Simulation summary

When Zn(0001) [P6_3/mmc]/ScNiBi(110) [F-43m] is calculated with r²SCAN+rVV10 (remark: this method failed a lab check: work of separation), the ideal work of separation (W_sep) is 1.41 J m-2.

We ran HSE06 with spin–orbit coupling on an InGaAs (In content 37.5%)/InAlAs (In content 75%) heterostructure, coherently strained to (001)-oriented InP and found that its CBO (second layer relative to the first layer) is 0.169 eV, its VBO (first layer relative to the second layer) is 0.108 eV, its theoretical energy gap of the first layer is 0.602 eV and its theoretical energy gap of the second layer is 0.878 eV.

When the MoAl5/AlN(10-10) metal-semiconductor junction is calculated with r²SCAN with HSE06 band edges (remark: this method failed its lab check), the n-SBH is 2.20 eV and the p-SBH is 3.41 eV.

We ran DFT (r2SCAN) on crystalline Ti3Ru on amorphous ZrO2 (remark: a learned potential made the glass; this method failed its lab check) and found that its effective work function of the metal on the dielectric is 3.526 eV.

When Re3Ru on amorphous Al2O3 is calculated with DFT (r2SCAN) (remark: a learned potential made the glass; this method failed a lab check: effective work function on HfO₂), the effective work function of the metal on the dielectric is 4.267 eV.

We ran r²SCAN+rVV10 on YIr2(111) [Fd-3m]/InSe(0001) [P6_3/mmc] and found that its minimum atom–atom distance between film and substrate is 2.41 Å and its interface dipole potential is -1.24 eV.

We ran r²SCAN+rVV10 on TaO2(100) [P4_2/mnm]/PbS(100) [Fm-3m] (remark: this method failed a lab check: work of separation) and found that its ideal work of separation (W_sep) is 0.51 J m-2.

When F-43m AlP(110) on F-43m ZnSe(110) is calculated with hybrid DFT (HSE06) (remark: this method missed its lab check), the CBO (film relative to the substrate) is -0.20 eV.

When the W/Ga2AsSb(001) metal-semiconductor junction is calculated with DFT (r2SCAN), the interfacial energy is 1.85 J m-2.

When P63/mmc Cr2AlC(0001) on P213 RuSi(100) is calculated with r²SCAN+rVV10 with HSE06 band edges (remark: this method failed a lab check: a barrier's change between two metals on one substrate), the n-SBH is 0.42 eV and the p-SBH is 0.27 eV.

We ran r²SCAN+rVV10 on Fd-3m C(111) on P-3m1 La2O3(0001) and found that its minimum atom–atom distance between film and substrate is 1.46 Å.

We ran r²SCAN+rVV10 with HSE06 band edges on ScSe(100) [Fm-3m] on a Cu2CdGeSe4(001) [I-42m] substrate (remark: this method failed a lab check: a barrier's change between two metals on one substrate) and found that its n-SBH is 0.23 eV and its p-SBH is 0.60 eV.

We ran r²SCAN+rVV10 on Im-3m Cr(100) on I4/mmm Pt2Si(101) and found that its ideal work of separation (W_sep) is 3.13 J m-2, its minimum atom–atom distance between film and substrate is 2.44 Å and its contact potential difference (CPD) is -1.23 eV.

We ran r²SCAN with HSE06 band edges on YRh on GaAs(001) (remark: this method failed its lab check) and found that its n-SBH is 0.20 eV and its p-SBH is 1.03 eV.

When Zn(0001) on an Al2O3(100) (β-gallia structure) substrate is calculated with r²SCAN+rVV10 with HSE06 band edges, the n-SBH is 2.62 eV.

When MgSc2S4(110) [Fd-3m] on Ta3N5(001) [Cmcm] is calculated with r²SCAN+rVV10 with HSE06 band edges, the VBO (film relative to the substrate) is -0.58 eV and the CBO (film relative to the substrate) is -0.21 eV.